crystal	case	functional	remark	result
InGaZnO4 in a low-density amorphous state at 5.53 g/cm³	O atom (bonded to 1 Ga and 2 Zn at 1.83 to 1.98 Å), defect-free, quenched sample 3	HSE06 on r2SCAN geometries	such values missed their lab check; a learned potential made the glass	oxygen-17 quadrupolar coupling C_Q -4.68 MHz
amorphous SiO2 with a methylated surface, used as a model of SiOCH, having 2.8 Si-CH3 and 1.4 OH per square nanometer	reaction O-H* + CoCp2 → O-Co(C5H5)* + CpH (CoCp2 = bis(cyclopentadienyl)cobalt) at a full inhibitor layer of acetic acid (bound by AcOH + OH* → C2H3O2* + H2O; 0.7 per nm²), 1.45 nm² cell, gas at 10 Pa	transition-state theory on rev-vdW-DF2//r2SCAN+rVV10	not checked against measurements; from a constrained structure, not a true saddle; one patch of a glass that a learned potential made; the slab may have a lower form; the true top may be higher; with estimated vibrations	log10 of net reaction events per site per second at 150 °C, disregarding competing reactions -14.7; log10 of net reaction events per site per second at 250 °C, disregarding competing reactions -11.8; log10 of net reaction events per site per second at 350 °C, disregarding competing reactions -9.9